SrTiO3(100) [Pm-3m] with a SrMnO3(100) [Pm-3m] overlayer by r2SCAN+rVV10 -> work of separation (WoS) 3.38 J/m2, shortest interatomic distance across the interface 1.85 Å, dipole potential step across the interface 3.30 eV